DFT results

r2SCAN run on Bi6WO12 (R-3), (14-50) surface, ending in 2 Bi (out of Bi6WO4) over 2 O, 2 O, Bi4WO4 (out of Bi6WO4) and 2 O, from the bulk band edges finished: electron affinity = 2.08 eV
r2SCAN run on (0001)-oriented hexagonal Ca5FP3 surface (P63/mcm), terminated by a half layer of Ca2F over Ca3P3, from the bulk band edges finished: electron affinity = 1.07 eV
HSE06 run on Si2TeSe3 (Cm), (40-1) surface, ending in Se over Te, from the bulk band edges finished: electron affinity = 3.82 eV
HSE06 run on La6Ti3S14 (P3), (10-10) surface, ending in S over S, La, TiS and LaS, from the bulk band edges finished: electron affinity = 3.63 eV
r2SCAN run on La3AsO3 (C2/m), (10-2) surface, ending in LaO3 over La, from the bulk band edges finished: electron affinity = 1.46 eV
r2SCAN run on MgGa2S4 (C2/c), (010) surface, ending in MgS2 over Ga2S2, from the bulk band edges finished: electron affinity = 3.51 eV
r2SCAN run on (100)-oriented orthorhombic Cl3NNd2 surface (Pbcn), terminated by Cl over Nd, from the bulk band edges (remark: 4f levels left out) finished: electron affinity = 3.11 eV
r2SCAN run on (100)-oriented monoclinic AsCaO5Sc surface (C2/c), terminated by O over O and CaScOAs, from the bulk band edges finished: electron affinity = 3.06 eV
HSE06 run on (102)-oriented tetragonal AgAl2CuTe4 surface (I-4), terminated by Te over AgCuAl2Te3, from the bulk band edges finished: electron affinity = 3.38 eV
r²SCAN+U run on (001)-oriented monoclinic Co4O8Sr surface (C2/m), terminated by a half layer of Sr over 4 O, from the bulk band edges finished: electron affinity = 1.68 eV
HSE06 run on pyrite-type ZnSe2 (Pa-3), (210) surface, ending in half a plane of Zn over Se, from the bulk band edges finished: electron affinity = 4.00 eV
r2SCAN run on (001)-oriented tetragonal CuGaS4Sn surface (I-4), terminated by a half layer of Ga over 2 S, from the bulk band edges finished: electron affinity = 5.13 eV
r²SCAN+rVV10 run on (20-3)-oriented monoclinic CdCl2O2Pb2 surface (C2/m), terminated by Pb over O, Cl and O, from the bulk band edges finished: electron affinity = 3.06 eV
r2SCAN run on (010)-oriented double perovskite Ca2InNbO6 surface, terminated by O over O and Ca, from the bulk band edges finished: electron affinity = 3.05 eV
HSE06 run on (010)-oriented orthorhombic ordered MgSe0.75S0.25 surface (Pmn21), terminated by Mg2SeS over Mg2Se2, from the bulk band edges finished: electron affinity = 3.05 eV
HSE06 run on (011)-oriented triclinic PS2ScSe2 surface (P-1), terminated by Se over S, P and Sc, from the bulk band edges finished: electron affinity = 4.67 eV